First-principles data

Formula  Space group  Functional  Valence-band spin-splitting energy [meV]  α (VB spin splitting) [eV Å]  Conduction band spin-splitting energy [meV]  CB spin-splitting coefficient α [eV Å]
RbTlMoO4  P21/m, #11  r²SCAN + spin-orbit coupling  0.00  0.00  0.00  0.00